Zr2NiSiP [P63/mmc] / r²SCAN / wavelength (dip in reflectance) 480 nm / reflectance (dip in reflectance) 41 %
Lu$_3$C$_2$H [Immm] / r²SCAN / wavelength (dip in reflectance) 470 nm / reflectance (dip in reflectance) 32 %
half-Heusler MgPdSb / r²SCAN / wavelength (dip in reflectance) 560 nm / reflectance (dip in reflectance) 4 %
HfZrNi$_2$Cu$_2$Al$_2$ [P$\bar{4}$m2] / r²SCAN / wavelength (dip in reflectance) 500 nm / reflectance (dip in reflectance) 37 %
YCu4ZnGa2 [R-3m] / r²SCAN / wavelength (dip in reflectance) 410 nm / reflectance (dip in reflectance) 42 %
Y$_4$PtIn intermetallic [F$\bar{4}$3m] / r²SCAN / wavelength (dip in reflectance) 640 nm / reflectance (dip in reflectance) 48 %
Sc$_6$PdPt$_5$ intermetallic [Cmmm] / r²SCAN / wavelength (dip in reflectance) 440 nm / reflectance (dip in reflectance) 15 %
Sc$_3$As$_2$Te [P6$_3$/mmc] / r²SCAN / wavelength (dip in reflectance) 610 nm / reflectance (dip in reflectance) 32 %